Calculated properties

crystal, space group, system, method, remark, result, expt.
HfVPtSe6, "P3m1, no. 156", (11-20) in-plane biaxial strain of +1%, PBE+D3(BJ), -, "density of states within about 0.2 eV of the Fermi level 0.325 states/eV per atom; spin polarisation near the Fermi level 65.43 %; largest spin moment on one atom 1.359 μB; energy relative to the unstrained cell 0.898 meV/atom; mean in-plane stress, positive in tension 0.850 GPa", -
Ru2CoNiAl4, "Cmmm, no. 65", -, r²SCAN, -, volume 12.5 Å³/atom, -
NbTa, "P4/mmm, no. 123", -, SCAN, -, lowest optical phonon at the zone centre (negative if imaginary) 125.0 cm⁻¹, -
SnGe, "R3m, no. 160", (0001) in-plane biaxial strain of +1.6%, GFN1-xTB (tight binding), -, "energy relative to the unstrained cell 4.745 meV/atom; mean in-plane stress, positive in tension 1.519 GPa", -
Li2MgMnPd4, R-3m, -2.4% biaxial strain in the (0001) plane, PET-OMat-S (machine-learned potential), -, "energy relative to the unstrained cell 10.00 meV/atom; mean in-plane stress, positive in tension -4.705 GPa", -
MgScYO4, "Aem2, no. 39", at 6 GPa, GGA-PBE, doubtful, hole mass (harmonic mean over directions) 3.949 m_e, -
Y4MgZnS8, F-43m, +0.75% uniaxial strain along [111], r²SCAN, -, lattice constant a 11.06 Å; density 3.442 g/cm³; mean distance to the nearest neighbour 2.526 Å; shortest distance from Mg to its first shell of neighbours 2.476 Å; longest distance from Mg to its first shell of neighbours 2.483 Å; mean transverse strain -0.214 %, -
delafossite CuRhO2, "R-3m, no. 166", (0001) in-plane biaxial strain of +1.2%, PET-OMAD-S (machine-learned potential), -, "energy relative to the unstrained cell 1.818 meV/atom; mean in-plane stress, positive in tension 2.066 GPa", -
SnTiWTe6, "Cm, no. 8", -, GGA-PBE, -, calculated band gap 0.00 eV, -
LuScSi2S7, "C2, no. 5", at 8 GPa, r²SCAN, -, lattice constant a 8.171 Å; lattice constant b 9.987 Å; lattice constant c 5.518 Å; density 3.754 g/cm³; mean distance to the nearest neighbour 2.162 Å; mean distance from the S site to its first shell of neighbours 2.091 Å, -
NiAl3, R-3m, +0.75% biaxial strain in the (0001) plane, rSCAN, doubtful, mean Fermi velocity 6.953 10⁵ m/s, -
B2 TiRu, Pm-3m, -, GGA-PBE, without LO-TO splitting, top optical phonon 220 cm-1, -
In4P2AsSb, "R3m, no. 160", -, GGA-PBE, -, lattice constant a 4.368 Å; lattice constant c 42.99 Å; density 5.033 g/cm³; mean distance to the nearest neighbour 2.633 Å, -
CuAgCl2, P-4m2, at 3 GPa, PBE+D4, -, lowest optical phonon at the zone centre (negative if imaginary) -104.0 cm⁻¹, -
wurtzite MgS, -, (0001) in-plane biaxial strain of +1.6%, GGA-PBEsol, -, lattice constant a 4.090 Å; lattice constant c 6.294 Å; density 2.053 g/cm³; mean distance to the nearest neighbour 2.458 Å; shortest distance from S to its first shell of neighbours 2.458 Å; longest distance from S to its first shell of neighbours 2.460 Å, "unstrained MgS (cubic, Fm-3m): density 2.68 g/cm³ (theoretical density)"
NbTe2, -, freestanding sheet, r²SCAN, -, work function 4.74 eV, -